crystal  symmetry  method  incompressibility [GPa]
ordered RuIn0.2Al0.8  P4/mmm  r²SCAN  211
ScBiO2  R-3m  MACE-MPA-0 (machine-learned potential)  129